{"compound": "Sr2Zn4AlGe3", "space_group": "P-4m2", "system": "neutral missing Sr atom (v_Sr), 30-atom cell, from the pure elements", "method": "PET-MAD-S 1.6 (machine-learned potential)", "defect formation energy [eV]": 3.1}
{"compound": "MnCo2Al", "space_group": "P4/mmm", "system": "neutral missing Al atom (v_Al), 32-atom cell, from the pure elements", "method": "r²SCAN", "defect formation energy [eV]": 4.1}
{"compound": "InGa4P2As3", "space_group": "I-4m2", "system": "neutral P-on-Ga antisite (next to 4 As), 50-atom cell, from the pure elements", "method": "r2SCAN+D4+SOC", "remark": "doubtful: it includes the strain energy of another functional's geometry", "defect formation energy [eV]": 2.8}
{"compound": "Hf2NbTi2C5", "space_group": "R-3m", "system": "neutral Ti vacancy, 40-atom cell, from the pure elements", "method": "PBEsol", "defect formation energy [eV]": 8.4}
{"compound": "SrLaSi4", "space_group": "I-4m2", "system": "neutral missing Sr atom (v_Sr), 30-atom cell, from the pure elements", "method": "HSE06", "remark": "doubtful: it includes the strain energy of another functional's geometry", "defect formation energy [eV]": 3.1}
{"compound": "Zr2PdZn2", "space_group": "P4/mbm", "system": "neutral Zr-on-Zn antisite (Zr_Zn), 30-atom cell, from the pure elements", "method": "PBEsol", "defect formation energy [eV]": 1.3}
{"compound": "YHf2Zn6", "space_group": "P6/mmm", "system": "neutral Y-on-Zn antisite (Y_Zn), 27-atom cell, from the pure elements", "method": "PBEsol", "defect formation energy [eV]": 2.3}
{"compound": "Sn2Ge3", "space_group": "Cm", "system": "neutral missing Ge atom (v_Ge) (next to 3 Ge and 1 Sn), 30-atom cell, Sn-rich", "method": "WC", "remark": "doubtful: it includes the strain energy of another functional's geometry", "defect formation energy [eV]": 0.8}
{"compound": "RbScGeCl6", "space_group": "P312", "system": "neutral Cl vacancy, 27-atom cell, from the pure elements", "method": "PBEsol", "defect formation energy [eV]": 3.3}
{"compound": "Na3GaI4", "space_group": "I4/mmm", "system": "neutral missing Na atom (v_Na) (site 1 of 2), 32-atom cell, from the pure elements", "method": "PBEsol", "defect formation energy [eV]": 2.4}
{"compound": "Rh2AgZn3", "space_group": "Cmmm", "system": "neutral Zn vacancy (14-fold site), 24-atom cell, from the pure elements", "method": "WC", "remark": "doubtful: it includes the strain energy of another functional's geometry", "defect formation energy [eV]": 2.7}
{"compound": "Ta2MoAlN2", "space_group": "P4/nmm", "system": "neutral C interstitial (C_i), 48-atom cell, from the pure elements", "method": "r²SCAN", "remark": "doubtful", "defect formation energy [eV]": 1.4}